Calculated properties

compound, system, theory, remark, segregation energy from substitutional solution in bulk silver (negative when the solute is bound) [eV]
P at the Σ11 (113)[1-10] symmetric tilt grain boundary in fcc Ag, "substituting for Ag 1.4 Å from the boundary plane, one solute atom per 0.70 nm²", r2SCAN, this method missed its lab check, -0.07